cubic Ti2Mn in Fd-3m, double counting: fixed, bands: r2scan, kelvin: 600, wavelength: 5000
functional: r2SCAN+DMFT at 600 K with a fixed double counting, paramagnetic, from the conductivity under 0.5 eV
plasma energy from the DMFT conductivity integrated up to 0.5 eV: 3.58 eV

tetragonal trimanganese silicide in I-4
functional: r2SCAN+DMFT at 600 K with a fixed double counting, paramagnetic, from the conductivity under 0.5 eV
plasma energy from the DMFT conductivity integrated up to 0.5 eV: 3.60 eV

LiNb8O10 in I41/amd
functional: r2SCAN+DMFT at 600 K with no U on the anions, paramagnetic, from the conductivity under 0.5 eV
plasma energy from the DMFT conductivity integrated up to 0.5 eV: 2.46 eV

rhombohedral Fe2Co2Al in R-3m
functional: r2SCAN+DMFT at 600 K with a fixed double counting, paramagnetic, from the conductivity under 0.5 eV
plasma energy from the DMFT conductivity integrated up to 0.5 eV: 4.13 eV

monoclinic ZnTi5N6 in C2/m
functional: r2SCAN+DMFT at 600 K with no U on the anions, paramagnetic, from the conductivity under 0.5 eV
plasma energy from the DMFT conductivity integrated up to 0.5 eV: 4.81 eV

Heusler Co2TiAl in Fm-3m, double counting: fixed, kelvin: 600, wavelength: 365
functional: r2SCAN+DMFT at 600 K with a fixed double counting, paramagnetic, from the conductivity under 0.5 eV
plasma energy from the DMFT conductivity integrated up to 0.5 eV: 3.38 eV

orthorhombic Mn5As4 in Cmc2_1
functional: r2SCAN+DMFT at 600 K with no U on the anions and a fixed double counting, paramagnetic, from the conductivity under 0.5 eV
plasma energy from the DMFT conductivity integrated up to 0.5 eV: 3.13 eV

monoclinic ordered Hf0.5Ti2.5N2 in C2/m
functional: r2SCAN+DMFT at 600 K with no U on the anions, paramagnetic, from the conductivity under 0.5 eV
plasma energy from the DMFT conductivity integrated up to 0.5 eV: 3.96 eV